Calculated properties

- ScNi2Al in Fm-3m, (210) surface, no spin: DFT-PBEsol vacuum work function 3.82 eV
- YNi4In6 (11-20) in P-6m2, nonmagnetic calculation: DFT-r2SCAN vacuum work function 4.21 eV
- Sc3AgGa2 (01-14) in P-3m1: DFT-r2SCAN vacuum work function 3.96 eV
- Zr5Sn3C in P63/mcm, (21-30) surface: r²SCAN+rVV10 vacuum work function 4.46 eV
- Sc2GaP (101) in Cmcm: DFT-r2SCAN vacuum work function 3.97 eV
- Nb2OsB2 (212) in P4/mnc: DFT-r2SCAN vacuum work function 4.33 eV
- Sc16Ge7BSe32 (100) in P-43m: DFT-r2SCAN vacuum work function 4.35 eV
- ZrGeTe (001) in P4/nmm: r²SCAN+rVV10 vacuum work function 4.82 eV